Calculated properties

Crystal; Symmetry; System; Method; Remark; Calculated band gap [eV]; measured
Nb6MoRu; Fmmm; -; r2SCAN; -; 0.00; -
Sr₂ZrNbO₆ (strontium zirconium niobium oxide); I4/m; -; PBEsol; -; 0.00; -
Pd-Ni-In-Bi compound PdNiIn₂Bi; P3m1; -; HSE06; -; 0.00; -
LiCo₂SbSe₄; I-42m; -1% biaxial strain in the (001) plane; PBEsol+DMFT; -; 0.00; -
InAlS₃ (indium aluminum sulfide); P6₃/mmc; -1% biaxial strain in the (10-10) plane; PBEsol; -; 1.15; -
Cs₂InF₅ (cesium indium fluoride); P4/mmm; -; LDA; -; 4.92; -
KCr₂F₇ (potassium chromium fluoride); Cmmm; on the lattice of KTi2F7; r2SCAN; doubtful; 0.76; -
MgPtNiIn; F-43m; +1% uniaxial strain along [111]; HSE06; -; 0.00; -
MgCd₅S₃Te₃; P3m1; on the lattice of MgHg5S3Te3; HSE06; -; 0.95; -
Cu2MnHfS4; I-42m; +1% biaxial strain in the (010) plane; HSE06; -; 2.68; -
beta-CsPbBr₃; -; -3% uniaxial strain along [001], other dimensions held; LDA; -; 1.81; -
BAlN₂; Pca2₁; +3% biaxial strain in the (001) plane, other dimensions held; HSE06@PBE; -; 5.63; -
Ga7N3As3Sb; Imm2; +1% uniaxial strain along [100]; HSE06; -; 0.00; -
Hf₂Pt₂Se₅Te₃; Pm; -; LDA; -; 0.00; -
Au₂CdSiS₃Se; Cm; -; WC; -; 0.77; -
ZnMgSe₂ (zinc magnesium selenide); Pmc2₁; -; r2SCAN; -; 2.51; -
Zn₂Si₂AsP₂Sb; P1; -; HSE06; -; 1.50; -
Ti3Ga4; Immm; -; MS1; -; 0.00; -
EuFCl; P4/nmm; -1% uniaxial strain along [001]; PBEsol; -; 0.47; -
MoW3Co8; P-4m2; -; PBEsol; -; 0.00; -
Na₂LiCoH₆ (sodium lithium cobalt hydride); P-3m1; -; WC; -; 1.76; -
GaAlN₂ (gallium aluminum nitride); Pca2₁; -; PBE0; -; 5.10; -
Y2Pt4MgGa; P-3m1; -; M06-SX; -; 0.00; -
Cs₂SF₂Br₄; I4/mmm; -; PBEsol; -; 1.50; -
Y2Si2O7; Fd-3m; +0.5% uniaxial strain along [110]; SCAN; -; 5.52; -
Pb₂SSe; -; two-dimensional structure; PBEsol; -; 1.24; -
C4H7N3Te2; P21/c; -; HSE06+D3; doubtful: the cells may differ in a second way, such as a distortion that only some of them made, so their differences needn't come from the stated change; 1.39; -
Mn-Ni-Pd-Al compound Mn₂NiPdAl₄; Pmmm; +4.5% biaxial strain in the (001) plane; SOGGA; -; 0.00; -
Fe3Sn; P63/mmc; on the lattice of Fe3Ga; r2SCAN; -; 0.00; -
AgTlRuF₆ (silver thallium ruthenium fluoride); F-43m; -; PBEsol; -; 0.00; -
CaCuO2; P21/m; at 2 GPa; SCAN; -; 0.00; CaCuO2 (P4/mmm) at ambient pressure: band gap 1.5 eV
AlBPSb; Pm; -; MS-B86bl; -; 0.00; -